First-principles data

TaNb2AsP2 (Imm2), neutral point defect As_{i}, supercell of 48 atoms by r2SCAN -> max. displacement of host atoms 3.803 angstrom
Ag3GaBi3S8 (R-3m), neutral Ag interstitial, 30-atom cell by r2SCAN -> max. displacement of host atoms 0.567 angstrom
GaAl2BP4 (P3m1), neutral point defect Ga_{P} (next to 1 B), supercell of 32 atoms by r2SCAN -> max. displacement of host atoms 0.181 angstrom
Zr3Ru4Ga (P4/mmm), neutral point defect V_{Ga}, supercell of 32 atoms by r2SCAN -> max. displacement of host atoms 0.088 angstrom
MgCd2Se2Te (P3m1), neutral Te interstitial, 24-atom cell by r2SCAN -> max. displacement of host atoms 1.424 angstrom
X2-Sc2SiO5, neutral point defect He_{i}, supercell of 32 atoms by r2SCAN -> max. displacement of host atoms 0.165 angstrom
MgHgZn4S6 (P3m1), neutral point defect Li_{i}, supercell of 36 atoms by r2SCAN -> max. displacement of host atoms 0.386 angstrom
CrPd4Au4 (I4/mmm), neutral point defect B_{i}, supercell of 27 atoms by PBEsol (remark: not the ground state) -> max. displacement of host atoms 0.213 angstrom
ordered CdS0.875Se0.125 (Pmm2), neutral point defect Cd_{i}, supercell of 32 atoms by r2SCAN -> max. displacement of host atoms 0.357 angstrom
Tl2PbHfS4 (C2/c), neutral point defect Hf_{i}, supercell of 32 atoms by r2SCAN -> max. displacement of host atoms 0.707 angstrom
Sr3AuSn3 (P-1), neutral point defect V_{Sn} (next to 1 Au and 1 Sn), supercell of 28 atoms by r2SCAN -> max. displacement of host atoms 0.208 angstrom
Ca2Pd4AlGe3 (P-4m2), neutral point defect Pd_{i}, supercell of 30 atoms by r2SCAN -> max. displacement of host atoms 0.440 angstrom
CaLa6Te8 (I4/mmm), neutral point defect Ca_{i}, supercell of 30 atoms by r2SCAN -> max. displacement of host atoms 0.051 angstrom
Fe2Co3Ge (P-3m1), neutral point defect Co_{Fe}, supercell of 36 atoms by r2SCAN -> max. displacement of host atoms 0.067 angstrom
Ba6PdN (C2/m), neutral point defect H_{i}, supercell of 32 atoms by r2SCAN -> max. displacement of host atoms 0.224 angstrom
MgZn6Ga2 (Immm), neutral point defect Mg_{i}, supercell of 27 atoms by r2SCAN -> max. displacement of host atoms 2.515 angstrom
In2Al5Sb7 (I-4m2), neutral point defect Cu_{i}, supercell of 28 atoms by r2SCAN -> max. displacement of host atoms 0.327 angstrom
Au2AgIn2 (Pmmn), neutral point defect In_{i}, supercell of 30 atoms by r2SCAN -> max. displacement of host atoms 0.425 angstrom
YLuS3 (Cmcm), neutral point defect He_{i}, supercell of 30 atoms by r2SCAN -> max. displacement of host atoms 0.136 angstrom
Hf4Mn (I4/m), neutral point defect C_{i}, supercell of 25 atoms by r2SCAN -> max. displacement of host atoms 0.237 angstrom
ZnSn2 (Fm-3m), neutral point defect H_{i}, supercell of 24 atoms by r2SCAN -> max. displacement of host atoms 0.219 angstrom
KNaTeBr6 (P312), neutral point defect Na_{i}, supercell of 27 atoms by r2SCAN -> max. displacement of host atoms 2.347 angstrom
Rb3AlF6 (I4/m), neutral point defect Cu_{i}, supercell of 30 atoms by PBEsol -> max. displacement of host atoms 1.500 angstrom
SrPtCuAs2 (P4/nmm), neutral point defect Cu_{i}, supercell of 30 atoms by r2SCAN -> max. displacement of host atoms 0.420 angstrom
VW2TaS8 (P3m1), neutral interstitial vanadium, supercell of 36 atoms by rVV10 -> max. displacement of host atoms 0.187 angstrom
IrAl5 (I4/mcm), neutral point defect Ir_{i}, supercell of 48 atoms by r2SCAN -> max. displacement of host atoms 0.203 angstrom
ordered Y3Sc0.5Ga0.5N4 (R-3m), neutral point defect Y_{i}, supercell of 48 atoms by r2SCAN (remark: doubtful: the result may have an error that comes from the set-up or the analysis) -> max. displacement of host atoms 2.159 angstrom
KAgRuCl6 (P312), neutral K interstitial, 27-atom cell by r2SCAN -> max. displacement of host atoms 0.442 angstrom
Ba5Sr4 (I4/mmm), neutral point defect Sr_{i}, supercell of 27 atoms by r2SCAN -> max. displacement of host atoms 2.278 angstrom
SrAlVO5 (C2/c), neutral point defect Vac_{O} (4-fold site), supercell of 32 atoms by r2SCAN -> max. displacement of host atoms 0.444 angstrom
HfTaC2 (R-3m), neutral H interstitial, 28-atom cell by r2SCAN -> max. displacement of host atoms 0.125 angstrom
Sc6ZnBi2 (P-62m), neutral point defect H_{i}, supercell of 27 atoms by r2SCAN -> max. displacement of host atoms 0.087 angstrom